With MACE-MPA-0 (machine-learned potential), we obtain for BaPbRu2O6 (Imm2) a minimum optical phonon frequency ω_min at the Γ point (imaginary modes negative) of 17.35 cm-1.

With GFN1-xTB (tight binding), we obtain for VN (P63/mmc) (-3% biaxial strain in the (0001) plane, other dimensions held) a minimum optical phonon frequency ω_min at the Γ point (imaginary modes negative) of 145.3 cm-1.

Calculations on CsGeI2Br (Pmmm, #47) (-1% equibiaxial strain in (001)) with DFT-r2SCAN yield a minimum optical phonon frequency ω_min at the Γ point (imaginary modes negative) of -108.7 cm-1.

Calculations on GaAl3N4 (Pm, #6) ((010) biaxial strain, ε∥ = +2%, ε⊥ = 0) with DFT-r2SCAN yield a minimum optical phonon frequency ω_min at the Γ point (imaginary modes negative) of 179.7 cm-1, an average high-frequency dielectric constant of 4.564 and a directionally averaged long-wavelength refractive index of 2.136.

Calculations on MgAg2 (Immm) (-1.5% uniaxial strain along [001]) with EAM (force field) (remark: doubtful: it relaxed to a cell whose proportions differ from the given one's by over 8%) yield a minimum optical phonon frequency ω_min at the Γ point (imaginary modes negative) of 79.94 cm-1.

Calculations on CsBiF6 (R-3, #148) with DFT-PBEsol (remark: doubtful) yield a minimum optical phonon frequency ω_min at the Γ point (imaginary modes negative) of 62.90 cm-1.

With DFT-PBEsol, we obtain for hexagonal-diamond Ge (P63/mmc) (-0.8% biaxial strain in the (10-10) plane) (remark: doubtful: the k-mesh, or the interpolation on it, may be too coarse) a minimum optical phonon frequency ω_min at the Γ point (imaginary modes negative) of 47.46 cm-1.

Calculations on Pb2ZrSnO6 (I4mm, #107) with MACE-MPA-0 (machine-learned potential) yield a minimum optical phonon frequency ω_min at the Γ point (imaginary modes negative) of -82.09 cm-1.

Calculations on RuFe2Pd (P4/mmm, #123) with DFT-PBEsol (remark: not the ground state) yield a minimum optical phonon frequency ω_min at the Γ point (imaginary modes negative) of 127.6 cm-1.

With PET-OMat-S (machine-learned potential), we obtain for Al4P3As (Cm, #8) a minimum optical phonon frequency ω_min at the Γ point (imaginary modes negative) of 87.53 cm-1.

Calculations on CaTa2Pb2 (P4/nmm, #129) with MACE-MPA-0 (machine-learned potential) yield a minimum optical phonon frequency ω_min at the Γ point (imaginary modes negative) of 38.31 cm-1.

Calculations on ω-Ti (uniaxial [11-20] strain of +1%) with spline MEAM (force field) yield a minimum optical phonon frequency ω_min at the Γ point (imaginary modes negative) of 131.1 cm-1.

Calculations on CdZnSSe (P3m1, #156) (-2.25% equibiaxial strain in (0001)) with DFT (LDA) yield a minimum optical phonon frequency ω_min at the Γ point (imaginary modes negative) of 43.16 cm-1.

Calculations on RbWN2F (P4/mmm, #123) with PET-MAD-S 1.6 (machine-learned potential) yield a minimum optical phonon frequency ω_min at the Γ point (imaginary modes negative) of -547.8 cm-1.

Calculations on Ge2BiSb3Se8 (C222, #21) with PET-MAD-S 1.6 (machine-learned potential) yield a minimum optical phonon frequency ω_min at the Γ point (imaginary modes negative) of -144.6 cm-1.

With PET-OMat-S (machine-learned potential), we obtain for InBPAs (R3m) a minimum optical phonon frequency ω_min at the Γ point (imaginary modes negative) of 77.40 cm-1.